DFT results

Crystal	Symmetry	System	Theory	Result
monoclinic AlNbO$_{4}$	C2/m	(110) face, 10.7 Å film	PET-OMAD-S (machine-learned potential)	surface energy 0.91 J/m2
As$_{7}$P	P1	-	r2SCAN+D3(BJ)	bulk modulus 32 GPa
Ge$_{2}$N$_{8}$Si$_{3}$Sn	R3m	-	HSE	calculated widest gap near the Fermi level 3.820 eV; calculated gap between filled and empty levels 3.820 eV
CaCuPtGe2	I-4m2	(100) surface, 8.4 Å film	PET-OMAD-S (machine-learned potential)	surface energy 0.96 J/m2